First-principles data

We ran HSE06 on r2SCAN geometries on an In atom (bonded to 4 O and 1 H; to 5 O without the defect; 1.95 Å from the defect) at an O vacancy holding two H (charge 0; as two H on metals; the missing O was bonded to 2 In and 2 Ga; nearest metals Ga at 2.0 Å, Ga at 2.0 Å, In at 2.6 Å, In at 2.6 Å and Ga at 3.5 Å) in amorphous In-Ga oxide (In:Ga = 2:1) (remark: such values missed their lab check, which had only other elements; a learned potential made the glass) and found that its ¹¹⁵In quadrupolar coupling constant C_Q is -285 MHz.
We ran LAK on r2SCAN geometries on an In atom (bonded to 5 O at 2.11 to 2.21 Å) in amorphous In-Zn oxide (In:Zn = 5:1) (defect-free, quenched sample 7) (remark: such values missed their lab check, which had only other elements; a learned potential made the glass) and found that its ¹¹⁵In quadrupolar coupling constant C_Q is -126 MHz.
We ran HSE06 on r2SCAN geometries on an In atom (bonded to 5 O; 3.94 Å from the defect) at an O vacancy (charge 0; the missing O was bonded to 4 In; nearest metals In at 1.8 Å, In at 2.0 Å, In at 2.4 Å, In at 2.7 Å and In at 3.9 Å) in amorphous In-Ga-Zn oxide (In:Ga:Zn = 10:1:1) (remark: such values missed their lab check, which had only other elements; a learned potential made the glass) and found that its ¹¹⁵In quadrupolar coupling constant C_Q is -142 MHz.
When an In atom (bonded to 6 O; 3.51 Å from the defect) at an O vacancy holding one H (charge +1; as H on metal; the missing O was bonded to 1 Ga and 3 Zn; nearest metals Ga at 1.8 Å, Zn at 2.1 Å, Zn at 2.4 Å, Zn at 2.5 Å and In at 3.2 Å) in amorphous 3:2:1 indium-gallium-zinc oxide is calculated with r2SCAN meta-GGA (remark: such values missed their lab check, which had only other elements; a learned potential made the glass), the ¹¹⁵In quadrupolar coupling constant C_Q is 182 MHz and the η (EFG) is 0.51.
We ran LAK on r2SCAN geometries on an In atom (bonded to 5 O at 2.08 to 2.36 Å) in In2O3 in the amorphous phase (quenched sample no. 7, free of defects) (remark: such values missed their lab check, which had only other elements; a learned potential made the glass) and found that its ¹¹⁵In quadrupolar coupling constant C_Q is 232 MHz.
When an In atom (bonded to 6 O; 3.93 Å from the defect) at an O vacancy (charge 0; the missing O was bonded to 3 In; nearest metals In at 1.7 Å, In at 2.1 Å, In at 3.4 Å, In at 3.6 Å and In at 3.8 Å) in amorphous In-Zn oxide (In:Zn = 2:1) is calculated with LAK on r2SCAN geometries (remark: such values missed their lab check, which had only other elements; a learned potential made the glass; it may ionize in a larger cell), the ¹¹⁵In quadrupolar coupling constant C_Q is -190 MHz.
When an In atom (bonded to 6 O; 3.91 Å from the defect) at interstitial H (charge -1; as H on metal; nearest metals In at 1.8 Å, In at 2.3 Å, Ga at 2.4 Å, Ga at 2.6 Å and Ga at 2.9 Å) in a-InGaO (In:Ga = 3:1) is calculated with LAK on r2SCAN geometries (remark: such values missed their lab check, which had only other elements; a learned potential made the glass; it may ionize in a larger cell; usually not the lowest form at this charge; the sign means little, as η is near 1), the ¹¹⁵In quadrupolar coupling constant C_Q is 170 MHz.
We ran HSE06 on r2SCAN geometries on an In atom (bonded to 5 O; 2.95 Å from the defect) at an O vacancy (charge +2; the missing O was bonded to 2 In and 2 Zn; nearest metals Zn at 2.3 Å, Zn at 2.3 Å, In at 2.7 Å, In at 3.0 Å and Zn at 3.0 Å) in a-InZnO (In:Zn = 1:2) (remark: such values missed their lab check, which had only other elements; a learned potential made the glass) and found that its ¹¹⁵In quadrupolar coupling constant C_Q is -155 MHz.
We ran HSE06 on r2SCAN geometries on an In atom (bonded to 6 O; 3.52 Å from the defect) at an O vacancy with one H 2.7 Å away (charge -1; as H on metal; the missing O was bonded to 4 In; the metals nearest to the vacant site are In at 1.9 Å, In at 2.3 Å, In at 2.6 Å, In at 2.7 Å and In at 2.8 Å) in amorphous 3:1:1 indium-gallium-zinc oxide (remark: such values missed their lab check, which had only other elements; a learned potential made the glass; it may ionize in a larger cell; metals trap two of the electrons, and in HSE06 such forms are almost never as stable as charge +1) and found that its ¹¹⁵In quadrupolar coupling constant C_Q is 387 MHz.
When an In atom (bonded to 6 O at 2.10 to 2.21 Å) in amorphous In-Ga-Zn oxide (In:Ga:Zn = 4:1:1) (defect-free, quenched sample 7) is calculated with LAK on r2SCAN geometries (remark: such values missed their lab check, which had only other elements; a learned potential made the glass), the ¹¹⁵In quadrupolar coupling constant C_Q is -101 MHz.